Simulation summary

Calculations on the amorphous La₀.₈Si₀.₂O₁.₆–4H-SiC interface with r2SCAN with hybrid band edges (remark: a learned potential made the glass; this method failed a lab check: barrier for electrons) yield a conduction band offset (La₀.₈Si₀.₂O₁.₆ relative to 4H-SiC) of 0.902 eV. Calculations on C substituting for Si at the TiSi(111)/Si(001) interface (1.12×10¹⁴ cm⁻²) with r2SCAN meta-GGA (remark: another sort of site lies lower; an idealized interface; this method failed its lab check) yield an energy of an interstitial in bulk TiSi relative to the main interface site of 1.01 eV and a ΔE (substituting for Si in bulk TiSi, relative to the main interface site) of 1.58 eV. With r2SCAN+rVV10, we obtain for the WB₂(0001)/ZnGa₂O₄(111) interface a minimum distance across the interface d_min of 2.14 angstrom and an interface dipole of 2.51 eV. Calculations on the K₀.₅Na₀.₅Ta₀.₅Nb₀.₅O₃/AgTa₀.₅Nb₀.₅O₃ heterojunction, pseudomorphic on K₀.₅Na₀.₅Ta₀.₅Nb₀.₅O₃(001) with a dielectric-dependent hybrid + spin-orbit coupling (remark: this method failed a lab check: barrier for electrons) yield an electron barrier from K₀.₅Na₀.₅Ta₀.₅Nb₀.₅O₃ into AgTa₀.₅Nb₀.₅O₃ of 0.020 eV. With r2SCAN meta-GGA, we obtain for La segregated at the SiO₂/Si(001) interface on the Si site, abrupt interface model (1.69×10¹⁴ cm⁻²) (remark: a lone dopant may differ; an idealized interface; this method failed its lab check) an interface segregation energy E_seg with respect to bulk Si of -2.32 eV. With r2SCAN+rVV10, we obtain for the CaGa₂As₂(112̄0)/Cu₂HgSiTe₄(001) interface a work of separation W_sep of 0.73 J/m², a minimum distance across the interface d_min of 2.30 angstrom and an interface dipole of -0.52 eV. Calculations on Au(001) on a Nb₂O₅(111) substrate with r2SCAN+rVV10 (remark: this method failed a lab check: a work of adhesion's change between two substrates) yield a work of separation W_sep of 0.59 J/m², a W_adh (upper limit 2 × metal surface energy) of 0.59 J/m² and a contact angle (CA) of 125 deg. With r2SCAN+rVV10, we obtain for the CuInSe₂(110)/AlGaAs₂(112) [zincblende (110)] interface, lattice match 2 an ideal work of separation of 1.44 J/m², a closest atomic contact across the interface of 2.33 angstrom and an interface dipole of 0.03 eV. With r2SCAN+rVV10 with HSE06 band edges, we obtain for TaN(101̄1) (P6̄2m)/HfO₂(010) (Pbca) (remark: this method failed a lab check: a barrier's change between two metals on one substrate) an electron barrier height of 0.98 eV and a hole barrier height of 5.03 eV. Calculations on the amorphous Si₀.₆Zn₀.₄O₁.₆–GaN interface with r2SCAN with hybrid band edges (remark: a learned potential made the glass; this method failed a lab check: barrier for electrons) yield a conduction band offset (Si₀.₆Zn₀.₄O₁.₆ relative to GaN) of 2.304 eV. Calculations on I-42d CuAlSe2(110) on R-3c LaAlO3(10-14) with r2SCAN+rVV10 with HSE06 band edges yield a hole barrier from CuAlSe₂ into LaAlO₃ of 3.12 eV and an electron barrier from LaAlO₃ into CuAlSe₂ of 0.19 eV. Calculations on C_Si at the NiSi(001)/Si(001) interface (1.12×10¹⁴ cm⁻²) with HSE06 hybrid DFT (remark: another sort of site lies lower; an idealized interface; the same calculation in r2SCAN failed its lab check) yield a ΔΦBn (doped − undoped) of -0.05 eV.